[r²SCAN] IrBiS (P2_13): electronic permittivity by r2SCAN = 19.35
[r²SCAN] InY2RbSe4 (R-3m): electronic permittivity by r2SCAN = 6.34
[r²SCAN] BiB2AsO6 (P1): electronic permittivity by r2SCAN = 3.60
[r²SCAN] monoclinic Ga2S3 (Cc): electronic permittivity by r2SCAN = 5.45 [experiment: Ga2S3 (γ, F-43m): electronic permittivity 5.8 (298 K, infrared reflectivity)]
[r²SCAN] SnBeAg2O4 (I-4): electronic permittivity by r2SCAN = 5.47
[r²SCAN] TiHfCa2O6 (P2_1/m): electronic permittivity by r2SCAN = 4.79
[r²SCAN] W7S30 (P1): electronic permittivity by r2SCAN = 6.81
[r²SCAN] In2TlMg3Ca3Si3SbAs2 (P31m): electronic permittivity by r2SCAN = 15.19
[r²SCAN] Sr4YO4N (I4/m): electronic permittivity by r2SCAN = 4.29
[r²SCAN] Cs2AgLaCl6 (Fm-3m): electronic permittivity by r2SCAN = 2.99
[r²SCAN] Ba2GaSbO6 (Fm-3m): electronic permittivity by r2SCAN = 4.57
[r²SCAN] Al5GaP6 (P31m): electronic permittivity by r2SCAN = 7.67
[r²SCAN] HfCuKS3 (Cmcm): electronic permittivity by r2SCAN = 6.53
[r²SCAN] CdZn4Te5 (P3m1): electronic permittivity by r2SCAN = 7.62
[r²SCAN] Ac2MgHfTe6 (P21/c): electronic permittivity by r2SCAN = 10.13
[r²SCAN] AlBeCuSiPN5 (C222_1): electronic permittivity by r2SCAN = 5.06